{"compound": "CdSb2O4", "space_group": "C2/m", "method": "r²SCAN+D4", "magnetization M [μB/atom]": 0.00}
{"compound": "NaHf3P4", "space_group": "R-3m", "method": "DFT-r2SCAN", "magnetization M [μB/atom]": 0.00}
{"compound": "Fe1 Nb1 O6 Ra2", "space_group": "R3̄m, No. 166", "method": "DFT-r2SCAN", "magnetization M [μB/atom]": 0.00}
{"compound": "Cd1 I1", "space_group": "P3̄m1, No. 164", "method": "r²SCAN+D4", "magnetization M [μB/atom]": 0.00}